| formula | symmetry | system | theory | remark | result |
|---|---|---|---|---|---|
| Mg2Au4CuSn | R-3m | - | GGA-PBEsol | - | density of states within about 0.2 eV of the Fermi energy 0.282 states/eV per atom |
| TaCu5 | P4/mmm | (101) surface, 5.2 Å film | GGA-PBEsol | - | density of states within about 0.2 eV of the Fermi energy 0.740 states/eV per atom |
| B2Ru | - | (110)-oriented film, roughly 7 Å in thickness, outermost B sites occupied by P | vdW-DF-C09 | - | density of states within about 0.2 eV of the Fermi energy 0.462 states/eV per atom |
| (10-10)-oriented FeGa3Mg2 surface | P63/mmc | thickness t = 9.0 Å | HSE | - | density of states within about 0.2 eV of the Fermi energy 0.209 states/eV per atom; spin polarization near EF 27.07 %; largest atomic spin magnetic moment 2.863 μ_B |
| (101)-oriented Nb5Se4 surface | I4/m | thickness t = 9.7 Å | HSE | - | density of states within about 0.2 eV of the Fermi energy 0.473 states/eV per atom |
| C3Hf2V2 | C2/m | - | GGA-PBEsol | - | density of states within about 0.2 eV of the Fermi energy 0.404 states/eV per atom; isotropic shear modulus μ (Hill approximation) 150.5 GPa; modulus of elasticity (Hill average) 366.5 GPa; Poisson's ratio from the Hill-averaged bulk and shear moduli 0.217; longitudinal wave velocity of the polycrystalline aggregate 6.484 km/s; isotropic aggregate VS 3.896 km/s |
| VW3 | Fm-3m | - | r²SCAN | - | density of states within about 0.2 eV of the Fermi energy 0.389 states/eV per atom; avg. Fermi velocity vF 7.238 10⁵ m/s |
| ErFS | P4/nmm | - | r²SCAN | not the ground state | density of states within about 0.2 eV of the Fermi energy 1.605 states/eV per atom; spin polarization near EF -97.75 %; largest atomic spin magnetic moment 2.793 μ_B |
| (10-10)-oriented GaHf3Sb2Zr3 surface | P-62m | thickness t = 19.5 Å | r²SCAN | - | density of states within about 0.2 eV of the Fermi energy 0.732 states/eV per atom |
| (100)-oriented CuIr8 surface | I4/mmm | thickness t = 16.2 Å | BEEF-vdW | - | density of states within about 0.2 eV of the Fermi energy 1.320 states/eV per atom |
| (100)-oriented As2CuPtSr surface | P4/nmm | thickness t = 8.7 Å | r²SCAN | - | density of states within about 0.2 eV of the Fermi energy 0.354 states/eV per atom |
| (11-20)-oriented OSc3 surface | P6322 | thickness t = 8.4 Å | HSE12s | - | density of states within about 0.2 eV of the Fermi energy 0.810 states/eV per atom |
| PdCu3 | I4/mmm | (100) surface, 5.5 Å film | HISS+SOC | - | density of states within about 0.2 eV of the Fermi energy 0.184 states/eV per atom |
| (11-20)-oriented MgNi4P2 surface | R-3m | thickness t = 7.5 Å | GGA-PBEsol | - | density of states within about 0.2 eV of the Fermi energy 0.706 states/eV per atom |
| (010)-oriented CHf2N2Zr surface | Immm | thickness t = 11.4 Å | r²SCAN | - | density of states within about 0.2 eV of the Fermi energy 0.268 states/eV per atom |
| Cu2Te | Cmcm | - | vdW-DF3-opt1 | - | density of states within about 0.2 eV of the Fermi energy 0.421 states/eV per atom |